First-principles data

Calculations on a neutral tungsten vacancy (VW) (site 2 of 3) in ordered WS₁.₅Se₀.₅ (P6̄m2, No. 187) (relative to the pure elements, supercell of 36 atoms) with optB88-vdW (remark: doubtful: it includes the strain energy of another functional's geometry) yield a formation energy of 4.59 eV.

Calculations on Co₄Ti₃Al (Im3̄m, No. 229) with GGA-PBEsol yield a lattice constant a of 5.817 Å.